{"formula": "In4AlPBi4", "sg": "I-4m2", "xc": "r2SCAN+SOC", "cell volume per atom [A^3/atom]": 34.6}